DFT results

| compound | symmetry | system | method | remark | result |
|---|---|---|---|---|---|
| AgBr6Na2Sb | R3 | neutral interstitial sodium, supercell of 30 atoms | DFT-HSE06 | - | computed occupied-unoccupied gap 0.000 eV |
| FeIr2 | C2/m | (1 0 0) slab, 4.7-Å-thick slab | HSE12s | not the ground state; doubtful | E_vac − E_F 4.99 eV |
| Ag2NaPS4 | I-42m | - | DFT-HSE06 | - | computed bandgap 2.81 eV |
| Ta3NbV2C6 | P3m1 | neutral C vacancy (site 1 of 6), 48-atom cell | DFT-PBEsol | - | density of states within about 0.4 eV of the Fermi energy 0.413 states/eV per atom |
| H6HfK2 | P-62m | (10-10) slab, 10.9-Å-thick slab | revTPSS | - | E_vac − E_VBM 4.17 eV |
| Ca6GaMg | C2/m | zinc substitutional on gallium, 1 of 4 replaced | DFT-PBEsol | - | a 7.575 Å; b lattice parameter 7.586 Å; c 10.04 Å; ⟨d_NN⟩ (dopant site, 8-fold coordination) 3.263 Å; ΔV_atom/V_atom 0.200 % |
| Ba2Cu2Se5Th | C2/m | (0 1 0) slab, 6.3-Å-thick slab | DFT-HSE06 | - | mean NN distance 2.615 Å; slab thickness between the outermost nuclei 4.823 Å; closest atom–atom distance 2.327 Å |
| GaInSeTe | P6_3mc | lead substitutional on indium, 1 of 8 replaced | LDA+U | doubtful: the moment doesn't fit the electron count, so bands are partly filled on this k-mesh | computed occupied-unoccupied gap 0.000 eV |
| CoGe2Ti2 | P4/mbm | - | DFT-r2SCAN | - | formation energy from the elements -0.52 eV per atom |
| CuMoTi | P4/nmm | - | DFT-HSE06 | doubtful: it includes the strain energy of another functional's geometry | formation energy from the elements -0.15 eV per atom |
| Ag5Ge2O6 | P-31m | neutral antisite germanium on the silver sublattice (10-fold site), relative to the pure elements, supercell of 39 atoms | SG4 | doubtful: it includes the strain energy of another functional's geometry | E_form -0.71 eV |
| AlAs2In2P | P3m1 | neutral indium-site vacancy (site 3 of 4), relative to the pure elements, supercell of 48 atoms | DFT-r2SCAN | doubtful | E_form 3.55 eV |
| CaRhSi | P4/nmm | (1 0 0) slab, 4.1-Å-thick slab | HISS | - | E_vac − E_F 3.31 eV |
| BeHgZn3Te5 | Imm2 | - | N12 | - | orientationally averaged effective hole mass (harmonic average) 0.189 mₑ |
| D019 Ir3W | - | (10-10) slab, 9.5-Å-thick slab | r²SCAN+D3(BJ)-ATM | - | E_vac − E_F 5.09 eV |
| ordered Ba0.5Sr0.5Zn | P4/mmm | neutral interstitial oxygen atom, supercell of 32 atoms | SOGGA11 | - | density of states within about 0.4 eV of the Fermi energy 0.779 states/eV per atom |
| BaIn2As2 | P2/m | Sn substituting for As (site 2 of 4), 1 in 16 | vdW-DF2 | - | computed occupied-unoccupied gap 0.000 eV |
| SrMgAu5 | I-4m2 | (100) surface, 14.3 Å film | DFT-HSE06 | - | computed bandgap 0.00 eV |
| Au4GeSr5 | P4/mmm | - | DFT-PBEsol | - | density of states within about 0.4 eV of the Fermi energy 0.542 states/eV per atom |
| CaMg5Ag2 | Immm | (100) surface, 5.4 Å film | rMS-RPBEl | - | E_vac − E_F 3.37 eV |
| ordered Cd0.75Hg0.25S | Amm2 | - | DFT-PBEsol | - | m_e* 0.07 mₑ |
| delafossite silver indium oxide | - | (10-10) slab, 4.7-Å-thick slab | DFT-PBEsol | - | specific surface energy 1.53 J m-2 |
| CdHRb2Sb | P2_1/m | - | DFT-PBEsol | doubtful | orientationally averaged effective hole mass (harmonic average) 2.084 mₑ |
| AuPt2Sc3 | P4/mmm | neutral scandium-site vacancy (8-fold site), supercell of 24 atoms | TM | - | density of states within about 0.4 eV of the Fermi energy 0.597 states/eV per atom |
| CdI3 | C2 | chlorine substitutional on iodine (site 2 of 4), 1 of 36 replaced | DFT-HSE06 | doubtful: it relaxed to a cell whose proportions differ from the given one's by over 8% | computed widest DOS gap near the Fermi level E_F 2.663 eV; computed occupied-unoccupied gap 2.663 eV |
| Hf3PtSe8 | C2/m | two-dimensional crystal, thickness 1 layer | r²SCAN+D3(BJ) | - | cleavage energy E_cl 0.34 J m-2 |
| Al4CoCu3 | P4/mmm | (1 1 0) slab, 4.1-Å-thick slab | DFT-PBEsol | - | specific surface energy 1.50 J m-2 |
| MoPt5 | P-62m | - | PET-OMat-S (machine-learned potential) | - | bulk modulus B 252 GPa |
| PdSe4Sn | C2/m | arsenic substitutional on selenium (next to 2 Pd and 1 Sn), 1 of 24 replaced | DFT-r2SCAN | doubtful: it includes the strain energy of another functional's geometry | substitution energy E_sub 0.89 eV |
| thallium gallium diselenide (TlGaSe2) | I4/mcm | - | MACE-MPA-0 (machine-learned potential) | - | formation energy from the elements -0.58 eV per atom |
| CGe5Si6 | P1 | neutral antisite carbon on the germanium sublattice (site 3 of 3), supercell of 36 atoms | LC-ωPBE+SOC | - | computed widest DOS gap near the Fermi level E_F 5.084 eV; computed occupied-unoccupied gap 5.084 eV |
| Hf3Si2 | P4/mbm | Y substituting for Hf (6-fold site), 1 in 18 | r²SCAN-L | doubtful: it includes the strain energy of another functional's geometry | substitution energy E_sub 0.62 eV |